crystal; space group; method; calculated E_gap [eV]
SnPTe3; R-3; HSE06+D3; 0.82
MnGaAl2Sb3Se; R3m; HSE06 hybrid DFT; 1.27
scheelite-type CaZnF4; -; DD-r2SCANH with spin-orbit coupling; 11.16
Ba3SnS4; R3m; TASK; 2.64
BeWO4; I41/amd; HSE06 hybrid DFT; 3.61
YInSiO4; Pnma; r2SCAN meta-GGA; 1.80
Bi2MgTe4; R-3m; HSE06 hybrid DFT; 1.03
Ni2Al2O7; C2/m; HSE06 hybrid DFT; 2.84